When HfCl4 adsorbed on a full inhibitor layer of acetone (bound by acetone → C3H5O* + ½ H2; 4.7 per nm²), less one molecule per cell, on clean W(110) (cell footprint 1.48 nm²) is calculated with r²SCAN+rVV10, the closest Cl···W contact, Cl of the molecule to W of the surface is 3.08 Å, the z-position of the precursor Hf relative to the top heavy atom of the undisturbed layer is 1.6 Å and the adsorbate net charge from Bader analysis is -0.10 e.